First-principles data

V_O with added F near the a-ZrO₂/a-Al₂O₃ interface, distance from interface 1 into the amorphous Al₂O₃: 5.2 Å; HSE06 (remark: one site in one model; this method missed its lab check); a_iso (17O, atom with the most spin, q = +2): -44.0 MHz